Calculated properties

crystal; symmetry; system; theory; remark; result
amorphous InGaZnO₄ generated with a cooling rate of 3 K/ps; -; "Zn atom (bonded to 4 O; 3.31 Å from the defect) at interstitial H (charge -1; as H on metal; nearest metals Ga at 1.6 Å, In at 2.1 Å, Zn at 2.6 Å, Zn at 3.2 Å and Zn at 3.3 Å)"; HSE06 on r²SCAN geometries; "such values missed their lab check; a learned potential made the glass; usually not the lowest form at this charge; includes a lasting rearrangement of the glass"; C_Q (e²qQ/h) of ⁶⁷Zn -13.7 MHz
pair of neutral H and Pt atoms in vacuum; -; lowest of the calculated electronic states; scalar-relativistic r²SCAN; -; "E(HOMO) at a distance of 0.3 Å -6.13 eV; E(HOMO) at a distance of 0.35 Å -5.95 eV; E(HOMO) at a distance of 0.4 Å -5.75 eV; E(HOMO) at a distance of 0.45 Å -5.59 eV; E(HOMO) at a distance of 0.5 Å -5.45 eV; E(HOMO) at a distance of 0.6 Å -5.28 eV"
monoclinic HfZrO₄; Pc; Si–vacancy complex (Si_{Hf}–Vac_{O}), ordered alloy, ground-state structure in each charge state; DD-r²SCAN; not checked against measurements; "acceptor ionization energy (-1/0) 5.11 eV; linear pressure coefficient of ε(0/-1) − E_VBM -13 meV/GPa; rate of change with pressure of E_C − E_T for the (0/-1) level 26 meV/GPa"
F_ad on free-standing ML SnO; -; -; hybrid DFT (HSE06); such sites, shapes and spins missed their lab check; "net spin polarization N_↑ − N_↓ in the -2 charge state 1 Bohr magnetons; separation between the F atom and its closest neighbour, Sn, for q = -2 2.04 Å; height of fluorine above the surface atomic plane of the 2D layer (charge state -2) 1.36 Å; F Bader charge, charge state -2 -0.83 e"
the reaction SiI2CH3* → SiICH3* + I* on Mo(110); -; -; harmonic transition-state theory on rev-vdW-DF2; "this method missed its lab check on barriers; the saddle is mainly another motion than the bond's breaking; a reactant or product has no intact minimum; further bonds break past the saddle"; "log10 of the forward rate coefficient in s⁻¹ at 200 °C 11.8; log10 of the forward rate coefficient in s⁻¹ at 300 °C 11.9; log10 of the forward rate coefficient in s⁻¹ at 400 °C 11.9"
an O vacancy in amorphous Ga-Zn oxide (Ga:Zn = 1:5); -; 150-atom sample no. 1; DD-PBE0 + transition-state theory with r²SCAN prefactors; "a learned potential made the glass; not checked against measurements"; "E_a from an Arrhenius fit of the defect diffusivity over 100–400 °C, charge state +2 1.44 eV; common logarithm of the pre-exponential diffusion constant D₀ in cm² s⁻¹, charge state +2, 100 to 400 °C -1.6"
H-capped Si(111) with H bonded 1:1 to the top-layer Si atoms; -; "Hf atom (in Cl3Hf; bonded to 3 Cl, and to Si of the surface) of the adsorbed product of the step Si-H* + HfCl4 → Si-HfCl3* + HCl, adsorbed at an areal density of 0.87/nm²"; PBEsol ΔSCF on r²SCAN+rVV10 geometries; "not checked against measurements; the product may have lower forms; less sure, as electrons probably drifted into a level that the hole pulls down; less sure for a transition metal in a compound"; E_B(Hf 4f7/2) − E_B(Hf 4f7/2 of Hf bonded to 4 Cl in gas-phase HfCl₄) -2.44 eV
gas-phase reaction Si(OH)4 → Si(OH)3 + OH; -; -; a collision-limit estimate on ωB97M(2)//PBE0-D3(BJ); not checked against measurements; "log₁₀ of the upper-bound high-pressure-limit rate coefficient in s⁻¹ at 200 °C -44.5; log₁₀ of the upper-bound high-pressure-limit rate coefficient in s⁻¹ at 300 °C -33.5; log₁₀ of the upper-bound high-pressure-limit rate coefficient in s⁻¹ at 400 °C -25.8"
the gas-phase dissociative ionization e⁻ + InO(OH) → InO⁺ (as loosely held pieces) + OH + 2 e⁻; -; -; PBE0-D3(BJ)//ωB97X-D3(BJ); not checked against measurements; thermodynamic energy threshold E_thr at 0 K 11.71 eV
the third transition state in the aqueous cleavage of the Si-N bond of SiH2(NH2)-NHSiH3 (a cluster model of hydrogen-rich nitride or polysilazane) by water; -; "3 further explicit waters, in pure water, associative path; at this point: H transfer"; B3LYP-D4/C-PCM; -; "Si(central)–N(leaving) bond length 2.097 Å; magnitude of the imaginary frequency ν‡ 725 cm^-1"
CuAu-type InGaAs₂; -; arsenic–gallium divacancy (Vac_{As}–Vac_{Ga}), ordered alloy, ground-state structure in each charge state; hybrid DFT (HSE06); not checked against measurements; "ΔE_f (q = 0) at a hydrostatic volume change ΔV/V_0 = -1.5% 5 meV; ΔE_f (q = 0) at a hydrostatic volume change ΔV/V_0 = +1.5% -26 meV; strain-induced shift in formation energy under -2% in-plane biaxial strain on (001), charge state q = 0 -5 meV; strain-induced shift in formation energy under +2% in-plane biaxial strain on (001), charge state q = 0 -134 meV; formation enthalpy change of the defect in charge state 0 with uniaxial loading along the tetragonal-cell [100] direction to -1% strain, preferred orientation -10 meV; formation enthalpy change of the defect in charge state 0 with uniaxial loading along the tetragonal-cell [100] direction to +1% strain, preferred orientation -40 meV"
substrate-free HfO₂ film with a thickness of 5 cation layers, cut parallel to the (111) plane of the polar Pca21 crystal; -; polar c axis, 4 O replaced with F (2 F per O) on each face of a 45 Å² surface cell; r²SCAN+rVV10; not checked against measurements; "parent-crystal ΔE vs. bulk monoclinic (P21/c) 44.8 meV per cation; vacuum level (VL) offset of the +P face with respect to the −P face -1.38 eV; ionization energy shift with respect to the bare film (referenced to the bulk band edge, average of both faces) 1.91 eV"
F-covered amorphous Al₂O₃ (7.2 F atoms/nm²); -; reaction Al(Me2amd)3* → Al vacancy + Al(Me2amd)3(g) (Me2amd = N,N'-dimethylacetamidinate) at a top Al atom (originally bonded to 2 O and 2 F), surface unit cell of 1.11 nm²; rev-vdW-DF2//r²SCAN+rVV10; "not checked against measurements; crowded by its periodic images; one patch of a glass that a learned potential made; the surface is metastable, as it has a lower form"; E_des(etch product) 2.63 eV
amorphous indium gallium oxide with an atomic In:Ga ratio of 1:2; -; "In atom (neighbours O at 2.08, 2.14, 2.17, 2.17 and 2.23 Å; nearest metal Ga at 3.14 Å; 4.77 Å from the defect) at an O vacancy holding one H (charge 0; as H on metal; the missing O was bonded to 2 Ga; nearest metals Ga at 1.6 Å, Ga at 1.9 Å, Ga at 2.6 Å, In at 3.2 Å and Ga at 3.5 Å)"; LAK on r²SCAN geometries; "not checked against measurements; a learned potential made the glass; it may ionize in a larger cell; the isotropic part lacks core polarization; this form is never the stable one in HSE06"; "isotropic ¹¹⁵In HFCC 79.1 MHz; smallest-magnitude principal value of the ¹¹⁵In hyperfine tensor 77.4 MHz; principal value of A(¹¹⁵In) with the second-largest magnitude 77.7 MHz; ¹¹⁵In A-tensor principal value (largest by absolute value) 82.3 MHz"
pristine GaN (101̄0) facet; -; "Cl atom (in BCl2; bonded to B; one of 2 alike) of reacted BCl3 (split into BCl2 (on N) and Cl (on Ga)), adsorbed at an areal density of 1.01/nm²"; HSE06 ΔSCF on r²SCAN+rVV10 geometries; "not checked against measurements; other products may be lower"; Cl 2p3/2 XPS chemical shift referenced to the Cl atom bonded to B in the free BCl₃ molecule -1.20 eV
the gas-phase dissociation InCl2(OMe) → InCl(OMe) + Cl; -; -; r²SCAN-D4//ωB97X-D3(BJ); not checked against measurements; 0 K bond dissociation energy 3.60 eV
NH₃ adsorbed on Ru(0001) with an O precoverage of 7.9 nm⁻²; -; 1.02 nm² surface supercell; r²SCAN+rVV10//rev-vdW-DF2; the same calculation in rev-vdW-DF2 missed its lab check on clean surfaces; "ΔE_ads (negative for stable adsorption) -1.60 eV; adsorption energy penalty vs. the clean surface (positive = weaker binding) -0.30 eV"
amorphous In-Ga-Zn oxide (In:Ga:Zn = 3:1:2); -; "O atom (bonded to 1 In, 1 Ga and 1 Zn; 3.39 Å from the defect) at interstitial H (charge +1; as a hydroxyl; nearest metals Zn at 2.3 Å, Zn at 2.3 Å, In at 2.6 Å, In at 2.9 Å and In at 3.0 Å)"; DFT (r2SCAN); "not checked against measurements; a learned potential made the glass; without the cell's charged background, about 0.2 eV higher per unit of positive charge; with the core hole its sign may differ"; "initial-state O 1s core-level shift (CLS) from the mean O binding energy in the defect-free film 0.30 eV; change in the atom's initial-state O 1s binding energy on introducing the defect 0.08 eV"
tetragonal Hf₀.₅Zr₀.₅O₂ in P42/nmc with La at 6.25% and Ga at 6.25% of the cation sites and O vacancies at 3.12% of the O sites for charge neutrality; -; zero stress, one Hf₁₄Zr₁₄La₂Ga₂O₆₂ special quasirandom structure (SQS); r²SCAN+rVV10; "not checked against measurements; the tetragonal cell is distorted, and is tetragonal only on average; the cell is held, and may deform if free"; mean high-frequency relative permittivity 4.81
F at the Σ3 (112)[1-10] symmetric tilt grain boundary in fcc Rh; -; 1.41 solute atoms per nm²; DFT (r2SCAN); this method missed its lab check; segregation energy at the most stable site, relative to the most stable site in bulk Rh (negative = bound) -1.05 eV
hexagonal BaIr₂In₉; P6/mmm; relaxed using the r2SCAN functional; r²SCAN with spin–orbit coupling + Boltzmann transport with a constant relaxation time; the same calculation in r2SCAN missed its lab check on Hall coefficients for a constant mean free path; "ordinary low-field Hall coefficient R_H for B ∥ a at 295 K (negative for electrons) 15.0 ×10⁻¹⁰ m³/C; ordinary weak-field Hall coefficient at 295 K with the field along the c axis (negative for electron-like carriers) 27.9 ×10⁻¹⁰ m³/C; direction-averaged initial slope dρ_H/dB of the ordinary Hall resistivity at 295 K (negative if electron-like) 19.3 ×10⁻¹⁰ m³/C"
Si(OEt)4 adsorbed on β-Si3N4(0001) with 6.0 OH and 6.0 NH per nm²; -; molecular adsorption, coverage 0.67 nm⁻²; HSE06-D3//r²SCAN+rVV10; "not checked against measurements; the surface is metastable, as it has a lower form"; binding energy to the surface (negative if bound) -1.16 eV
Al(N(CH3)2)3 adsorbed on Al/Ir-terminated IrAl(110); -; -; rev-vdW-DF2; this method missed its lab check on binding energies; "harmonic Gibbs free energy of adsorption at 10 Pa and 200 °C -1.45 eV; harmonic Gibbs free energy of adsorption at 10 Pa and 300 °C -1.14 eV; harmonic Gibbs free energy of adsorption at 10 Pa and 400 °C -0.83 eV"
WO₂F₂* → WOF₂* + O* on W(110); -; -; r²SCAN+rVV10//rev-vdW-DF2; the same calculation in rev-vdW-DF2 missed its lab check; "forward activation barrier from the adsorbed reactant 0.26 eV; transition-state energy relative to the gas-phase reactant -4.08 eV"
non-crystalline In–Ga–Zn oxide with [In]:[Ga]:[Zn] = 1:1:2; -; "O atom (bonded to 1 Ga and 2 Zn; 3.51 Å from the defect) at interstitial H (charge -1; as a hydroxyl; nearest metals Ga at 2.4 Å, In at 2.6 Å, Zn at 2.9 Å, Ga at 3.1 Å and Ga at 3.3 Å)"; DFT (r2SCAN); "such values missed their lab check; a learned potential made the glass; metals trap two of the electrons, and in HSE06 such forms are almost never as stable as charge +1; includes a lasting rearrangement of the glass"; "C_Q (e²qQ/h) of ¹⁷O 4.14 MHz; quadrupolar asymmetry 0.26"
amorphous In2O3; -; "O atom (bonded to 4 In; 3.23 Å from the defect) at an O vacancy (charge +2; the missing O was bonded to 4 In; nearest metals In at 2.1 Å, In at 2.2 Å, In at 2.3 Å, In at 2.7 Å and In at 3.5 Å)"; HSE06 on r²SCAN geometries; "such values missed their lab check; a learned potential made the glass; the structure isn't a minimum in HSE06; includes a lasting rearrangement of the glass; the sign means little, as η is near 1"; C_Q (e²qQ/h) of ¹⁷O 2.63 MHz
HF-adsorbed MgO(100) (surface density 8.5 HF nm⁻², no preadsorbed species); -; surface unit cell of 1.41 nm²; r²SCAN+rVV10; a rebuilt layer, which a real surface needn't reach; vacuum level offset between the modified and unmodified surfaces (modified minus unmodified), referenced to the bulk-like region of the slab 0.00 eV
amorphous SiO₂ with 4.1×10¹⁴ OH/cm²; -; reaction O-H* + TiBr4 → O-TiBr3* + HBr, 1.45 nm² surface unit cell; HSE06-D3(BJ)//r²SCAN+rVV10; "not checked against measurements; one patch of a glass that a learned potential made; the slab has a lower form"; "reaction energy to the adsorbed products, relative to the separated reactants -0.52 eV; reaction energy including product desorption, relative to the separated reactants -0.18 eV; reaction energy for desorption of the gaseous product 0.35 eV"
the gas-phase dissociative electron attachment e⁻ + YFCl2 → YCl2⁻ + F; -; -; ωB97M-V//ωB97X-D3(BJ); not checked against measurements; thermodynamic energy threshold E_thr at 0 K 5.24 eV
unsupported 8-cation-layer ZrO₂ (110) slab cleaved from the monoclinic P21/c phase; -; 1x2 slab supercell without adsorbates; r²SCAN+rVV10; this method missed its lab check; "bulk-referenced out-of-plane strain between cation planes 1 and 2 (labeled from the surface, two-face average) -16.6 %; bulk-referenced out-of-plane strain between cation planes 2 and 3 (labeled from the surface, two-face average) 7.5 %; bulk-referenced out-of-plane strain between cation planes 3 and 4 (labeled from the surface, two-face average) -5.4 %; bulk-referenced out-of-plane strain between cation planes 4 and 5 (labeled from the surface, two-face average) 3.2 %"
reaction C2H4* → 2 CH2* on Al-terminated γ-TiAl(110); -; -; RPBE//rev-vdW-DF2; the reactant is unbound in this method, so this means little; forward activation barrier from the adsorbed reactant 0.88 eV
hexagonal Ni₂Ga; P6₃/mmc; relaxed using the r2SCAN functional; hybrid DFT (HSE06); the lattice has imaginary phonons at 295 K in one or more functionals; "(ρ₀λ)_a, constant mean free path 9.40 ×10⁻¹⁶ Ω m²; resistivity–mean free path product for transport along c, constant-λ approximation 24.7 ×10⁻¹⁶ Ω m²; resistivity times electron mean free path (same λ for all states, from the directional mean of the conductivity) 11.8 ×10⁻¹⁶ Ω m²"